Computed values

Task: estimate the PBEsol result for MgCd2Se3 in P3m1.
Answer: C33 79.18 GPa, C44 13.21 GPa, isotropic Poisson ratio (VRH) 0.363, polycrystalline longitudinal sound velocity 3.809 km s⁻¹, polycrystalline transverse sound velocity 1.764 km s⁻¹ and θD from elastic constants 195.9 K

Q: What does PBEsol give for SrPd2Si2 in I4/mmm?
A: The C33 is 153.2 GPa, the C44 is 60.03 GPa, the isotropic Poisson ratio (VRH) is 0.300, the polycrystalline longitudinal sound velocity is 5.037 km s⁻¹, the polycrystalline transverse sound velocity is 2.692 km s⁻¹ and the θD from elastic constants is 340.8 K.